At the PBEsol level, orthorhombic RhPt₃In(001) (space group Cmcm, orthorhombic) (d_slab = 5.9 Å) shows a surface formation energy of 1.98 J/m². According to r2SCAN, Se substituting for Br (site 1 of 3) in K2CuBr3 (space group Pnma) (1 in 24) has a lattice parameter a of 12.65 Å, a lattice constant b of 4.298 Å, a cell parameter along the c axis of 13.27 Å, an average distance from the dopant site to its nearest neighbor of 2.248 Å and a relative change in volume per atom of 0.308 %. At the SevenNet-l3i5 (machine-learned potential) level, orthorhombic LaCuS₂ (space group Pnma, orthorhombic) shows an E_f of -1.42 eV atom⁻¹. At the vdW-DF3-opt2 level, monoclinic Pt₃TaTeSe₇ (space group Pm, monoclinic) shows a mean density of states in a window of roughly ±0.4 eV centred on EF of 0.376 states/eV per atom. According to PET-OMat-S (machine-learned potential), tetragonal Mn₅FeCo₄ (space group P4/mmm, tetragonal) has a bulk modulus B of 168 GPa. Experimentally, undoped Al2SiO5 (kyanite, P-1) has a band gap of 9.4 eV (300 K, normal-incidence specular reflectance). According to r2SCAN, Ru substituting for Al (site 1 of 4) in kyanite (Al2SiO5) (space group P-1) (1 in 8) (remark: doubtful) has a calculated largest gap near EF of 1.579 eV. According to r2SCAN, In substituting for Si in Zr3SiN (space group Cmcm) (1 in 6) has a substitution energy E_sub of 1.75 eV. According to r2SCAN, a neutral Au-on-Ga antisite in SrMg2AuGa (space group I4mm) (25-atom cell) has an average outward displacement of the defect's nearest neighbors of 0.038 Å and a displacement d_max of the most displaced host atom of 0.082 Å. According to r2SCAN, a neutral Heᵢ center in tetragonal Pd₉Ag₂Sn (space group P4/mmm, tetragonal) (supercell size: 24 atoms) has a mean density of states in a window of roughly ±0.4 eV centred on EF of 0.770 states/eV per atom. According to r2SCAN, a Mn_Cd center (site 2 of 3) in monoclinic ordered Cd₀.₇₅Hg₀.₂₅S (space group Pm, monoclinic) (substituted fraction x = 1/12) has a lattice parameter a of 6.768 Å, a lattice constant b of 4.160 Å, a cell parameter along the c axis of 7.195 Å, a ⟨dNN⟩ (dopant site, 4-fold coordination) of 2.430 Å and a relative change in volume per atom of -0.935 %. According to r2SCAN, a sheet of monoclinic ZrSnSe₄ (space group P2/c, monoclinic) (1L) (remark: doubtful: it includes the strain energy of another functional's geometry) has an E_f of -0.94 eV atom⁻¹. According to r2SCAN, hexagonal ScNi₂Sb(101̄0) (space group P6₃/mmc, hexagonal) (d_slab = 10.9 Å) has a mean density of states in a window of roughly ±0.2 eV centred on EF of 0.634 states/eV per atom.